First-principles data

With HSE06 hybrid DFT, we obtain for interstitial H near the interface of GeO2 on Ge(001) (3.7 Å into the amorphous GeO2 from interface 1, bonded to 1 O at charge +1, bonded to 1 O at charge -1) (remark: one site in one model; the H stays a proton, with its electrons on the stack's own atoms; this method missed its lab check) an isotropic part of the 73Ge hyperfine tensor at the atom with the largest spin, charge state 0 of -910.9 MHz.